Relaxed structures from a DFT study of gaseous AsH2(hmds); name: (bis(trimethylsilyl)amino)arsine

They can include metastable forms and fragments. An ion may have rearranged or come apart. Learned potentials proposed many of the starting structures.

The neutral form of AsH2(hmds) (1 As, 6 C, 20 H, 1 N and 2 Si atoms, singlet), relaxed in ωB97X-D3(BJ):
30
pbc="F F F"
As 1.514 -0.995 -1.919
H 0.822 -0.441 -3.16
H 2.51 0.164 -1.907
C 0.555 -3.166 0.31
Si -0.205 -1.477 0.58
C 0.307 -0.891 2.286
C -2.065 -1.683 0.521
N 0.344 -0.357 -0.639
Si 0.119 1.369 -0.53
C 0.002 2.141 -2.231
C -1.476 1.781 0.363
C 1.549 2.145 0.396
H 1.654 -3.146 0.367
H 0.278 -3.601 -0.662
H 0.186 -3.841 1.1
H -0.035 -1.607 3.051
H -0.107 0.094 2.544
H 1.405 -0.823 2.355
H -2.381 -2.456 1.24
H -2.384 -2.006 -0.483
H -2.603 -0.757 0.766
H -0.765 1.642 -2.846
H 0.953 2.113 -2.781
H -0.291 3.198 -2.12
H -1.554 2.877 0.448
H -1.532 1.367 1.38
H -2.352 1.426 -0.202
H 2.512 1.909 -0.084
H 1.592 1.781 1.434
H 1.448 3.242 0.424

The cation of AsH2(hmds) (1 As, 6 C, 20 H, 1 N and 2 Si atoms, charge +1, doublet), relaxed in ωB97X-D3(BJ):
30
pbc="F F F"
As 1.002 -0.866 -2.178
H 0.348 -2.21 -2.366
H 0.363 -0.043 -3.266
C 0.902 -2.985 0.312
Si -0.146 -1.477 0.618
C 0.248 -0.768 2.283
C -1.952 -1.816 0.366
N 0.26 -0.252 -0.683
Si 0.159 1.557 -0.43
C 0.353 2.381 -2.085
C -1.531 1.867 0.269
C 1.56 2.044 0.684
H 1.97 -2.742 0.187
H 0.572 -3.598 -0.539
H 0.824 -3.623 1.209
H -0.057 -1.515 3.034
H -0.288 0.162 2.515
H 1.328 -0.599 2.411
H -2.271 -2.597 1.077
H -2.157 -2.187 -0.65
H -2.573 -0.926 0.544
H -0.44 2.119 -2.802
H 1.336 2.209 -2.552
H 0.279 3.468 -1.909
H -1.654 2.955 0.402
H -1.695 1.396 1.248
H -2.319 1.528 -0.422
H 2.525 1.689 0.289
H 1.448 1.682 1.713
H 1.605 3.145 0.719

The anion of AsH2(hmds) (1 As, 6 C, 20 H, 1 N and 2 Si atoms, charge -1, doublet), relaxed in ωB97X-D3(BJ):
30
pbc="F F F"
As -0.416 -2.057 -2.28
H -0.883 -0.974 -3.239
H 1.05 -1.69 -2.459
C -2.66 -1.65 0.785
Si -0.925 -0.905 0.912
C 0.221 -2.339 1.397
C -0.969 0.195 2.463
N -0.483 -0.097 -0.479
Si 0.662 1.074 -0.786
C 0.713 1.596 -2.604
C 0.367 2.695 0.164
C 2.442 0.575 -0.347
H -2.709 -2.365 -0.052
H -2.947 -2.178 1.711
H -3.401 -0.856 0.594
H 1.252 -1.972 1.536
H -0.103 -2.821 2.337
H 0.242 -3.106 0.605
H -1.35 -0.365 3.336
H 0.04 0.564 2.713
H -1.618 1.073 2.306
H 1.053 0.772 -3.25
H -0.294 1.892 -2.944
H 1.393 2.454 -2.748
H 1.11 3.464 -0.114
H 0.428 2.539 1.253
H -0.638 3.091 -0.061
H 2.528 0.377 0.736
H 2.723 -0.349 -0.878
H 3.172 1.362 -0.609

The neutral form of AsH(hmds) (1 As, 6 C, 19 H, 1 N and 2 Si atoms, doublet), relaxed in ωB97X-D3(BJ):
29
pbc="F F F"
As -2.648 0.47 0.265
H -2.583 1.888 -0.3
C 0.991 -1.608 1.797
Si -0.33 -1.488 0.478
C -1.793 -2.501 1.057
C 0.287 -2.215 -1.132
N -0.835 0.169 0.222
Si 0.195 1.455 -0.369
C 2.005 1.016 -0.164
C -0.086 3.026 0.608
C -0.138 1.738 -2.187
H 1.128 -2.666 2.078
H 1.966 -1.222 1.47
H 0.689 -1.057 2.702
H -2.228 -2.109 1.99
H -2.595 -2.557 0.306
H -1.446 -3.529 1.255
H 0.593 -3.265 -0.993
H 1.149 -1.666 -1.539
H -0.514 -2.193 -1.889
H 2.6 1.812 -0.643
H 2.298 0.977 0.896
H 2.287 0.066 -0.639
H 0.651 3.787 0.301
H -1.089 3.452 0.464
H 0.053 2.838 1.685
H 0.489 2.557 -2.577
H 0.093 0.828 -2.765
H -1.191 1.997 -2.375

The cation of AsH(hmds) (1 As, 6 C, 19 H, 1 N and 2 Si atoms, charge +1, singlet), relaxed in ωB97X-D3(BJ):
29
pbc="F F F"
As -0.709 2.327 0.998
H -0.427 3.173 -0.243
C 1.319 -1.372 1.491
Si -0.382 -0.633 1.48
C -0.8 0.058 3.155
C -1.729 -1.768 0.904
N -0.311 0.798 0.322
Si 0.318 0.631 -1.405
C 2.12 1.055 -1.282
C -0.627 1.81 -2.488
C 0.012 -1.101 -1.988
H 1.638 -1.768 0.517
H 2.068 -0.64 1.833
H 1.328 -2.211 2.206
H -0.056 0.776 3.537
H -1.797 0.522 3.207
H -0.809 -0.794 3.856
H -1.473 -2.334 0
H -1.927 -2.496 1.708
H -2.666 -1.219 0.722
H 2.581 0.991 -2.28
H 2.268 2.084 -0.915
H 2.663 0.368 -0.617
H -1.714 1.755 -2.316
H -0.452 1.502 -3.532
H -0.306 2.858 -2.409
H 0.452 -1.176 -2.997
H -1.063 -1.315 -2.088
H 0.477 -1.883 -1.374

The anion of AsH(hmds) (1 As, 6 C, 19 H, 1 N and 2 Si atoms, charge -1, singlet), relaxed in ωB97X-D3(BJ):
29
pbc="F F F"
As -1.82 1.397 -1.322
H -1.411 0.807 -2.685
C 0.123 -2.135 1.214
Si -1.119 -1.112 0.212
C -2.605 -0.926 1.354
C -1.61 -2.226 -1.224
N -0.485 0.381 -0.294
Si 0.977 1.239 -0.198
C 2.317 0.303 0.764
C 0.799 2.881 0.705
C 1.748 1.571 -1.884
H -0.362 -3.081 1.513
H 1.024 -2.388 0.634
H 0.443 -1.618 2.133
H -2.321 -0.368 2.262
H -3.405 -0.369 0.844
H -2.992 -1.914 1.662
H -1.984 -3.199 -0.859
H -0.74 -2.412 -1.877
H -2.392 -1.743 -1.828
H 3.227 0.928 0.794
H 2.018 0.096 1.804
H 2.582 -0.654 0.288
H 1.761 3.423 0.736
H 0.05 3.509 0.2
H 0.465 2.712 1.743
H 2.721 2.082 -1.777
H 1.912 0.621 -2.421
H 1.078 2.194 -2.493
